optB88-vdW//rev-vdW-DF2 gives the reaction CH3CH2I* → C2H5* + I* on Ir(111) precovered with 2.9 CH2CHCH2 per nm² (1.03 nm² cell) (remark: not checked against measurements) a reaction energy with each species adsorbed separately of -1.13 eV. RPBE//rev-vdW-DF2 predicts that the reaction CH3N(C)CH2CNCH* → CH3N(C)CH2CNC* + H* on Co(0001) (remark: not checked against measurements) has a reaction energy with each species adsorbed separately of -0.24 eV. r2SCAN on r2SCAN+rVV10 geometries predicts that the reaction Si-O + H2S → Si-SH + H-O of one molecule with one Si-O bond in organosilicate glass (SiCOH) with CH2 as a quarter of its bridges (modelled as Si32C16O48H32) (at one 1.62 Å bond picked as typical, with the attacked Si bonded to 3 O and 1 C, and the leaving O to 2 Si at an angle of 133° to the bond) (remark: the same calculation in r2SCAN+rVV10 missed its lab check on reaction energies; the glass is a bond-switching model; the attacked bond doesn't fully break) has a ΔEr with respect to the isolated gas molecule and the empty glass host (exothermic if < 0) of 2.10 eV. PBE0-D3(BJ) on r2SCAN+rVV10 geometries gives the reaction Si-O + H2S → Si-SH + H-O of one molecule with one Si-O bond in hydrogen-free a-SiOC containing 9 at.% carbon (Si₄₂C₁₀O₆₄ cell) (arithmetic mean across 3 typical bonds) (remark: the same calculation in r2SCAN+rVV10 missed its lab check on reaction energies; the glass is a bond-switching model) a ΔEr with respect to the isolated gas molecule and the empty glass host (exothermic if < 0) of 1.29 eV.